First-principles data

We ran r²SCAN on Ga₅Te₆ (gallium telluride) (C2/m, No. 12) and found that its electronic DOS in a window of about ±0.4 eV centered on the Fermi energy is 0.291 states/eV per atom, its G_VRH is 27.49 GPa, its Young's modulus (Voigt–Reuss–Hill average) is 69.17 GPa, its νH is 0.258, its vL (polycrystal) is 3.630 km/s and its shear sound speed (polycrystalline) is 2.073 km/s. When AgMnS₂ (silver manganese sulfide) (R3m, No. 160) is calculated with HSE06 (remark: doubtful: the result may owe much to the strain of another method's geometry), the magnetic moment per atom is 0.50 μB per atom.